First-principles data

crystal	method	L*	a* coordinate in CIELAB color space	CIELAB b*	C*ab
cubic antiperovskite Mn3AgN	r2SCAN	73	4	-1	4